Sc2S0.35Se2.65 (Fddd), randomly substituted solid solution
functional: hybrid DFT (HSE06)
calculated electronic band gap: 1.5 eV

BN0.875P0.125 (P63/mmc), random alloy
functional: hybrid DFT (HSE06)
remark: The cell didn't keep the structure that is given, since its atoms moved up to 1.7 Å from their sites, so its values are those of a distorted form
calculated electronic band gap: 4.5 eV

GaxP1−xN (x = 0.75) (P63mc), randomly substituted solid solution
functional: hybrid DFT (HSE06)
remark: The cell didn't keep the structure that is given, since its atoms moved up to 1.6 Å from their sites, so its values are those of a distorted form
calculated electronic band gap: 1.5 eV

Mg2Si0.257Sn0.743 (Fm-3m), randomly substituted solid solution
functional: hybrid DFT (HSE06)
calculated electronic band gap: 0.4 eV

Sb0.5Bi1.5Se3 (Pnma), random alloy
functional: hybrid DFT (HSE06)
calculated electronic band gap: 1.5 eV

NixCu1−xWO4 (x = 0.125) (P2/c), randomly substituted solid solution
functional: hybrid DFT (HSE06)
remark: The cell didn't keep the structure that is given, since it was strained by 6%, so its values are those of a distorted form
calculated electronic band gap: 3.2 eV

shandite Co3InSnS2
functional: DFT (r2SCAN)
calculated electronic band gap: 0.2 eV

Ca2Ge0.875Si0.125O4 (Pnma), randomly substituted solid solution
functional: hybrid DFT (HSE06)
calculated electronic band gap: 5.5 eV

GdTi0.5Ga0.5O3 (Pnma), random alloy
functional: hybrid DFT (HSE06)
calculated electronic band gap: 2.3 eV

InP1−xAsx (x = 0.111) (F-43m), randomly substituted solid solution
functional: hybrid DFT (HSE06)
calculated electronic band gap: 1.3 eV

Ba5V1.25Cr3.75O14 (C2/m), randomly substituted solid solution
functional: hybrid DFT (HSE06)
remark: The cell didn't keep the structure that is given, since the atoms of one kind of site moved 0.09 Å together, so its values are those of a distorted form
calculated electronic band gap: 2.2 eV

BeTe1−xSx (x = 0.077) (F-43m), randomly substituted solid solution
functional: hybrid DFT (HSE06)
calculated electronic band gap: 2.7 eV

Ni0.667Mg0.333Ta2O6 (P42/mnm), random alloy
functional: hybrid DFT (HSE06)
calculated electronic band gap: 4.4 eV

Ni0.333Zn2.667V2O8 (Cmce), random alloy
functional: hybrid DFT (HSE06)
calculated electronic band gap: 4.2 eV

Cu3AsS3.583Se0.417 (I-42m), randomly substituted solid solution
functional: hybrid DFT (HSE06)
calculated electronic band gap: 0.6 eV

BaPdS2 (Cmcm)
functional: r2SCAN+rVV10
calculated electronic band gap: 0.3 eV

EuOI (P4/nmm)
functional: r2SCAN+rVV10
calculated electronic band gap: 0.0 eV

Bi4CoAl7O18 (P2)
functional: r2SCAN+U
calculated electronic band gap: 2.9 eV

Rb2Mo2O5(C2O4)2·2H2O (P21/c)
functional: r2SCAN+rVV10
calculated electronic band gap: 2.9 eV

Bi2GaO5 (C2/c)
functional: DFT (r2SCAN)
calculated electronic band gap: 0.0 eV

BaMo0.5Zr0.5(PO4)2 (P-1), randomly substituted solid solution
functional: hybrid DFT (HSE06)
calculated electronic band gap: 2.1 eV

Cu2CdSi0.625Ge0.375S4 (Pmn21), randomly substituted solid solution
functional: hybrid DFT (HSE06)
calculated electronic band gap: 2.0 eV

SnTe (Pnma)
functional: r2SCAN+rVV10
calculated electronic band gap: 0.3 eV
measured: SnTe (Fm-3m): band gap = 0.18 eV

InMoO4 (P21/c)
functional: r2SCAN+U
calculated electronic band gap: 1.4 eV

GdGa0.375Sc0.625O3 (Pnma), random alloy
functional: hybrid DFT (HSE06)
calculated electronic band gap: 6.3 eV

VS (Cmcm)
functional: DFT (r2SCAN)
calculated electronic band gap: 1.2 eV

ScGdO3 (Ia-3), randomly substituted solid solution
functional: hybrid DFT (HSE06)
calculated electronic band gap: 5.5 eV

Ga0.867Ru0.133Sb (F-43m), random alloy
functional: hybrid DFT (HSE06)
calculated electronic band gap: 0.4 eV

GdxSc1−xAlO3 (x = 0.875) (Pnma), randomly substituted solid solution
functional: hybrid DFT (HSE06)
calculated electronic band gap: 6.4 eV

Ca2Ge0.625Si0.375O4 (Pnma), randomly substituted solid solution
functional: hybrid DFT (HSE06)
calculated electronic band gap: 5.6 eV

V1.5Ti1.5O5 (C2/c), randomly substituted solid solution
functional: hybrid DFT (HSE06)
calculated electronic band gap: 0.8 eV

TixIr1−xO2 (x = 0.875) (Pbca), randomly substituted solid solution
functional: hybrid DFT (HSE06)
calculated electronic band gap: 1.4 eV